Computed values

KO8PuS2 (space group #2) by r2SCAN -> m(Pu) 4.52 μ_B
AlAu3Ca2 (space group #8) by r2SCAN -> elastic stiffness constant C44 24.2 GPa, elastic stiffness constant C55 24.1 GPa, elastic stiffness constant C66 28.5 GPa, elastic stiffness constant C15 7.2 GPa, elastic stiffness constant C25 14.6 GPa, elastic stiffness constant C35 4.2 GPa